First-principles data

A defect pair of a native O interstitial and interstitial H in bixbyite diindium trioxide (space group Ia-3) (net spin 1 μB at charge 0 and 0 μB at charge -1) was studied in HSE06 (remark: one charge is never the lowest (negative U); the host also self-traps holes; such energies were too low in their lab check), where its vertical emission energy for radiative capture of a hole by the defect in charge state -1 equals 0.49 eV.

A defect pair of a N substitutional and a C substitutional in diamond cubic elemental silicon (net spin 1 μB at charge 0 and 0 μB at charge -1) was studied in r2SCAN (remark: such energies were too low in their lab check), where its vertical luminescence energy for conduction-band electron capture, initial defect charge 0 equals 0.33 eV, its E_abs for electron photoemission to the conduction band from q = -1 (vertical) equals 0.49 eV, its vertical emission energy for radiative capture of a hole by the defect in charge state -1 equals 0.28 eV and its optical ionization energy (vertical) for hole detrapping from charge 0 equals 0.45 eV.